DFT results

crystal, space group, theory, remark, energy difference ΔE with respect to the wurtzite phase [meV atom⁻¹]
cadmium sulphide, "P63/mmc, No. 194", PBE, doubtful: it includes the strain energy of another functional's geometry, 175.4